- orthorhombic Fe3Ir3Rh2 [Pmmm, No. 47]: r²SCAN total spin moment (SOC included) 3.28 μB per formula unit
- tetragonal C4H8Br4Si [P-421c, No. 114]: r2SCAN+rVV10 average Si Bader charge 2.93 e, average C Bader charge -0.76 e, average H Bader charge 0.10 e, average Br Bader charge -0.17 e
- cubic Br2Cl6Li6Mg [Fm-3m, No. 225]: r²SCAN average Li Bader charge 0.91 e, average Mg Bader charge 1.74 e, average Br Bader charge -0.90 e, average Cl Bader charge -0.90 e
- K2VW3O12 [C2/m]: HSE magnitude of the largest V magnetic moment within atomic spheres 0.77 μ_B
- trigonal BeTe2Zn [P3m1, No. 156]: r2SCAN+rVV10 electron band mass 0.39 m₀
- Ni4Ge3As9 [Cm]: r²SCAN worst-axis ρ0λ 74.2 ×10⁻¹⁶ Ω m²
- rhombohedral AuCTa2 [R-3m, No. 166]: r²SCAN worst-axis ρ0λ 17.6 ×10⁻¹⁶ Ω m²
- monoclinic KMg2Rb3Sn2 [Pm, No. 6]: r2SCAN shifted to the HSE06 gap static index of refraction (electronic only) 3.29, optical permittivity ε_opt 10.8, refractive index at a wavelength of 589 nm 3.36, long-wavelength Δn 0.644, birefringence (λ = 589 nm) 1.577, energy at which direct absorption first reaches 1 per micrometre 0.84 eV
- orthorhombic GeNbTe4 [Cmc21, No. 36]: r2SCAN+rVV10 magnitude of the Nb quadrupole coupling constant 32.6 MHz, frequency of the uppermost Nb NQR line 5.42 MHz
- C3S8 [P-1]: r2SCAN+rVV10 VB1–VB2 splitting 0.13 eV
- Na3Pb2USe6 [C2/m]: r2SCAN+rVV10 shifted to the HSE06 gap RI (λ = 589 nm, ⊥ ab plane) 2.81, refractive index at 589 nm for light polarized along b 3.21, refractive index na at 589 nm 3.27
- orthorhombic GeS3SeZr [Cmc21, No. 36]: r2SCAN+rVV10 shortest S–S distance 2.08 angstrom, nearest-neighbour bond length d(Ge–S) 2.35 angstrom, nearest-neighbour bond length d(Ge–Se) 2.45 angstrom, nearest-neighbour bond length d(Zr–S) 2.61 angstrom
- tetragonal La2O2Sc4Si3 [I4/mmm, No. 139]: r²SCAN unscreened plasma frequency 1.94 eV, vF,rms 2.99 ×10⁵ m/s, ρ0 × λ 41.2 ×10⁻¹⁶ Ω m², lowest plasma frequency ωp 1.36 eV, maximum plasma energy ħω_p 2.17 eV, product of resistivity and electron mean free path along the most favourable axis 34.9 ×10⁻¹⁶ Ω m²
- cubic AuIn2Na3 [Fd-3m, No. 227]: r²SCAN real part of the relative permittivity at 633 nm -9.8, imaginary part of the dielectric function at 633 nm 14
- monoclinic BHO9P2RbV [P21/c, No. 14]: r2SCAN+U hole eff. mass (b direction) 10 m₀, c-axis hole effective mass 18 m₀
- orthorhombic Ca3P4Si [Pnma, No. 62]: r²SCAN electron effective mass for density of states calculations 1.4 m₀, Nc at 300 K 4.4e+19 cm⁻³, energy of the next conduction band above the lowest one 0.06 eV, hole mass 0.54 m₀, valence-band density-of-states effective mass 1.4 m₀, effective density of states at the valence band edge at 300 K 4.3e+19 cm⁻³